Computed values

formula; case; theory; remark; quadrupole coupling C_Q of ⁶⁷Zn [MHz]
am-InGaZnO4; "Zn atom (bonded to 6 O; 3.93 Å from the defect) at interstitial H (charge -1; as a hydroxyl; nearest metals Ga at 2.4 Å, Ga at 2.5 Å, Ga at 2.7 Å, In at 2.8 Å and Ga at 2.9 Å)"; HSE06 on r²SCAN geometries; "such values missed their lab check; a learned potential made the glass; it may ionize in a larger cell; metals trap two of the electrons, and in HSE06 such forms are almost never as stable as charge +1"; 20.4